Task: estimate the r2SCAN with a full core hole result for an O atom (neighbours Ga at 1.83 Å (which has 4 O), Zn at 1.89 Å (3 O), In at 2.11 Å (5 O); 3.67 Å from the defect) at an O vacancy (charge +2; the missing O was bonded to 1 In and 2 Zn; nearest metals Zn at 2.0 Å, Zn at 2.4 Å, In at 2.7 Å, Ga at 3.1 Å and Ga at 3.5 Å) in a-InGaZnO (In:Ga:Zn = 1:1:2) (remark: such values missed their lab check; a learned potential made the glass).
Answer: shift of the onset of the O K-edge absorption (relative to the same atom without the defect) -0.16 eV and shift of the centroid of the O K-edge absorption (relative to the same atom without the defect) 0.57 eV

Q: What does r2SCAN+rVV10 give for the etch step F2(g) → F (on a further Si) + F (on the site's own Si), with the surface's Ge-Si and Si-Ge parted (the first reaction of F2 near the Si-Si back bond of (*Ge)(*Si)SiF2; once the site has reacted with 1 F2) on Si0.5Ge0.5(100)-(2×1), with one F on each dimer atom (at a site with one Si that starts bonded to F at 1.59, F at 1.59, Si at 2.34 and Ge at 2.38 Å, 1.22 nm² cell) (remark: not checked against measurements; one random arrangement of the alloy)?
A: The adsorption energy before reaction (negative if bound) is -0.19 eV and the reaction energy (from the separated reactants to the product) is -7.21 eV.